Calculated properties

When H diffusion along the Σ3(112)[1-10] symmetric tilt GB in fcc Ir is calculated with DFT (r2SCAN) (remark: this method missed its lab check), the migration barrier of the interstitial H (along [1-10]) is 0.16 eV and the migration barrier of the interstitial H (along [11-1]) is 0.78 eV.